gaseous MoO2Cl2(NHMe2)⁻, doublet, anion of: dichloro(dimethylamine)dioxomolybdenum by ωB97X-D3(BJ) => Hirshfeld spin density on each oxygen atom 0.06, Hirshfeld spin density on each chlorine atom 0.05, Hirshfeld spin population on the dimethylamine ligand 0.03